First-principles data

Compound	Case	Method	Remark	Result
α-quartz SiO2(0001) with 9.7 geminal silanols per nm²	etch step (*O)2SiF2 + H2(g) → (*O)SiHF2 + *OH (H2 breaking the Si-O back bond), 1.44 nm² cell	HSE06-D3(BJ)//r²SCAN+rVV10	r2SCAN+rVV10 missed its lab check on barriers; a higher saddle may lie on the way; a lower path may exist	E(TS) − E(adsorbed reactants) 2.50 eV; ΔE‡ measured from the separated reactants 2.41 eV; back-reaction barrier 1.44 eV
gaseous Y(CH3)Cl2	-	ωB97X-D3(BJ)	-	molecular dipole moment 1.46 D
O-adsorbed TiN(100) (θ = 2.8 O/nm², initially adsorbate-free surface)	removal of one surface atom as NO(g), lateral cell area of 0.71 nm²	rev-vdW-DF2//r²SCAN+rVV10	not checked against measurements; a rebuilt layer, which a real surface needn't reach; an upper bound	E$_{removal}$ (easiest site found, any ligands from the surface) 6.73 eV
surface reaction Rh(acac)3(ads) → Rh(acac)2(ads) + acac(ads) on Rh(111) at an initial H coverage of 7.6 nm⁻²	1.57 nm² cell, acac: acetylacetonate	harmonic transition-state theory on optB88-vdW//rev-vdW-DF2	the same calculation in rev-vdW-DF2 missed its lab check on clean surfaces' barriers; any barrier to entering the layer is left out; no saddle, and the path may rise further; may be too fast, as any rise to the separated fragments isn't counted	base-10 logarithm of the reaction probability per incident gas molecule at 300 °C, if not blocked by the layer -0.1
hydrogenated amorphous silicon nitride (SiN:H) with 20% H (modelled as Si44N62H26)	reaction Si-H + H2 → Si-H + H2 of one molecule with one Si-H bond, at one 1.48 Å bond picked for a low transition state, with the attacked Si bonded to 1 H and 3 N, and the leaving H to 1 Si	r²SCAN on r²SCAN+rVV10 geometries	barely checked against measurements; the glass is a bond-switching model; other bonds change too; probably about 0.2 eV too low, to judge by coupled cluster on molecules	TS energy (relative to the isolated molecule and bare glass) 1.79 eV; activation energy E$_a$ from the lowest-energy pre-reaction state at the bond 1.86 eV
Si vacancy (V_Si) near the interface of SiO$_2$ with the polar basal faces of 4H-SiC	6.4 Å from the SiO$_2$/4H-SiC(000$\bar{1}$) interface (C face, interface 2), on the SiC side, site bonded to 4 C	HSE	one site in one model; this method missed its lab check	ε(-2/-3) − E$_{VBM}$, a-SiO$_2$ 5.16 eV; (-2/-3) charge transition level below the CBM of amorphous SiO$_2$ 2.32 eV
monoclinic hafnia	Fe$_\text{Hf}$ defect, charge -1, spin 5/2, about C1 symmetry, nucleus: O with 1 Fe at 1.96 Å and 2 Hf at 2.02 to 2.11 Å, 1.96 Å from the atom with the most spin	HSE	-	¹⁷O principal hyperfine coupling constant (smallest in magnitude) -10.8 MHz; principal component of A(¹⁷O) with the second-largest magnitude -12.3 MHz; ¹⁷O HFC principal value A$_{ii}$ (greatest in magnitude) -20.2 MHz; core spin-polarisation contribution to A$_{iso}$(¹⁷O) 3.73 MHz
silver diffusion in bulk face-centered cubic copper	-	r²SCAN	this method missed its lab check	activation enthalpy of diffusion, including any defect formation enthalpy 1.80 eV
two MnP-type NiSi(010) electrodes joined by 7 O atoms per nm²	stack order bottom → top, close-packed rows ∥	GGA-PBEsol	the same calculation in r2SCAN missed its lab check; an idealized interface	lowest work of separation over all cuts 2.08 J m⁻²
pristine RuAl(110)	C atom (bonded to 2 C and 2 Co) of intact adsorbed dicobalt hexacarbonyl tert-butylacetylene, adsorbate coverage of 1.00 per nm²	r²SCAN+rVV10	at best metastable, as a reacted form is lower	shortest C–C bond length 1.33 Å; longest C–C bond length 1.52 Å; d$_{min}$(C–Co) 1.97 Å; longest C–Co bond 2.05 Å; height above the topmost non-hydrogen atom of the adsorbate-free surface 3.9 Å
isolated calcium atom on a free-standing hexagonal BN monolayer with a single boron vacancy	-	rev-vdW-DF2 on r²SCAN+rVV10 geometries	the same calculation in r2SCAN+rVV10 missed its lab check	depth of the deepest binding site below the free-atom energy (positive if bound) 7.18 eV; transition-state energy relative to the isolated atom, for passage through the sheet -3.97 eV; energy of the lowest-energy site referenced to the adatom on the pristine sheet -6.98 eV; relative energy of the pass-through transition state (zero: adatom on pristine sheet) -3.77 eV
Co solute at the (11$\bar{2}$2)[1$\bar{1}$00] symmetrical tilt grain boundary in hcp Ru	0.95 nm² per solute atom	RPBE	only its sign in r2SCAN was checked against measurements	Rice-Wang ΔW$_{sep}$ per solute, most favorable free-surface site on either side of the fracture (< 0 embrittling) -0.32 eV